DFT results

formula	symmetry	system	functional	remark	result
Fe4Hf5Pd	P4/mmm	-	DFT-PBEsol	-	elastic tensor component C33 312.3 GPa; elastic tensor component C44 61.08 GPa; ν_VRH 0.320; longitudinal acoustic velocity (polycrystalline average) 4.625 km/s; polycrystalline transverse sound velocity 2.380 km/s; Debye temperature from elastic constants 318.7 K
ordered Cs2Sr0.5Ca0.5MgBi2	I-42m	-	DFT-r2SCAN	-	hole eff. mass (directional harmonic avg.) 0.809 m₀; ΔH_mix relative to Cs2SrMgBi2 (P-4m2) and Cs2CaMgBi2 (P-4m2) 0.810 meV atom⁻¹
AlMgPt6	P4/mmm	neutral Pt monovacancy (next to 4 Al and 8 Pt), 32 atoms per supercell, pure elements as reference	DFT-PBEsol	-	defect formation energy 1.66 eV
Cs6Na2Pb7Sb	Cm	middle pair	rVV10	doubtful: it includes the strain energy of another functional's geometry	defect–defect interaction energy (negative if attractive) 0.257 eV
AgAl5Ti4	P4/mmm	neutral Al monovacancy (site 1 of 3), 40 atoms per supercell, pure elements as reference	PET-OMAD-S (machine-learned potential)	-	defect formation energy 2.86 eV
MgRuNiAl	F-43m	(110) surface, 4.2 Å film	optB86b-vdW	-	WF 4.09 eV
C4NbSiTi2	P3m1	-	DFT-HSE06	doubtful: it includes the strain energy of another functional's geometry	formation enthalpy -0.15 eV per atom
Ag2Pt7	P-31m	-	DFT-HSE06	-	calculated bandgap energy 0.00 eV
stishovite (SiO2)	P42/mnm	Zn substituting for Si, 1 in 8	DFT-r2SCAN	doubtful	energy of substitution 8.20 eV
Cu2MoNi	P4mm	(110) surface plane, 9.1 Å thick layer	HSE12s	doubtful: it includes the strain energy of another functional's geometry	surface energy per unit area 2.07 J m⁻²
CoNiTa	I4mm	(100) surface plane, 7.8 Å thick layer	DFT (LDA)	-	net magnetic moment μ 0.09 Bohr magnetons per atom
HfNbO4	P-42_1m	neutral O monovacancy (next to 2 Hf and 1 Nb), 24 atoms per supercell, pure elements as reference	DFT-r2SCAN	doubtful	defect formation energy 6.30 eV
Y4AlS3	Cmmm	neutral Y interstitial, 32-atom cell, from the pure elements	DFT-PBEsol	-	defect formation energy 4.27 eV
fergusonite GdO4Ta	C2/c	P replacing O (3-fold site), 1/16 substitution	PBE0	-	calculated energy gap between occupied and unoccupied states 2.192 eV; total magnetic moment per cell 29 Bohr magnetons; maximum local spin moment 6.954 Bohr magnetons
GeHfO4	P4/nbm	(100) surface plane, 10.2 Å thick layer	r²SCAN+D3(BJ)-ATM	-	ionization potential (IP) 7.83 eV
SrGaF5	C2/c	S substituting for F (site 3 of 3), 1 in 20	DFT-r2SCAN	-	total magnetic moment per cell 1 Bohr magnetons; maximum local spin moment 0.637 Bohr magnetons
Cu3LiMnSe4	P-43m	Bi replacing Mn, 1/4 substitution	DFT-r2SCAN	-	unit-cell edge length a 5.726 angstrom; ⟨d⟩ from the doped site to its 4 NNs 2.747 angstrom; lattice volume change on a per-atom basis 2.735 %
TiNb5Mo6	Immm	neutral Nb-on-Mo antisite (next to 6 Nb and 2 Ti), 24-atom cell, from the pure elements	DFT-r2SCAN	-	defect formation energy 0.33 eV
AlCoRhRu	P3m1	(11-20) surface plane, 8.2 Å thick layer	DFT-r2SCAN	-	calculated bandgap energy 0.00 eV
AgFe2Pd6	-	film, in (001) orientation,, ~8 Å thick, indexed on the ordered crystal's axes, outermost Fe replaced by Mn	DFT-PBEsol	-	density of states N(E) averaged over approximately EF ± 0.2 eV 0.736 states/eV per atom; spin polarisation in the vicinity of the Fermi level 4.07 %; maximum local spin moment 4.138 Bohr magnetons
Al2AsBP2	I-4m2	(100) surface plane, 3.6 Å thick layer	mBEEF	doubtful: it includes the strain energy of another functional's geometry	surface energy per unit area 0.58 J m⁻²
AsGa2In5Sb6	Cm	-	optB88-vdW	-	calculated energy gap between occupied and unoccupied states 0.000 eV
Co2Si3	P-3m1	(0001) surface plane, 9.3 Å thick layer	HLE17	doubtful: a missing or small moment may come from starting with too little spin, or none	WF 5.72 eV
MoNi2Si2	P4/mbm	-	DFT-PBEsol	-	lowest optical-branch frequency at the BZ center (negative for an imaginary mode) 83.90 cm^-1
Ga2TiV2	P4/mbm	-	HSE12s	-	calculated bandgap energy 0.00 eV
ordered Hf0.5Ti0.5N	C2/m	(100) surface plane, 4.6 Å thick layer	DFT-PBEsol	-	WF 3.88 eV
IrRhCoNi	R3m	(11-20) surface, 3.9 Å film	DFT-PBEsol	-	density of states N(E) averaged over approximately EF ± 0.2 eV 1.692 states/eV per atom; spin polarisation in the vicinity of the Fermi level -24.91 %; maximum local spin moment 1.890 Bohr magnetons
Cd3Hg4STe6	Cm	Li replacing Hg (site 4 of 4), Li doping level: 25%	DFT-HSE06	-	calculated width of the largest electronic gap close to EF 0.826 eV; calculated energy gap between occupied and unoccupied states 0.000 eV
MnCoGe	P63/mmc	(11-20) surface, 4.0 Å film	DFT-PBEsol	-	WF 4.69 eV
InPt2Sc	-	film, in (110) orientation,, about 7 Å thick, with cadmium in place of the outermost indium	DFT-HSE06	-	calculated bandgap energy 0.00 eV
B2IrLaRu	I-4m2	(100) surface plane, 7.8 Å thick layer	DFT-r2SCAN	-	WF 4.14 eV
CaSn2	R-3m	(11-20) surface plane, 11.1 Å thick layer	DFT-r2SCAN	-	density of states N(E) averaged over approximately EF ± 0.2 eV 0.661 states/eV per atom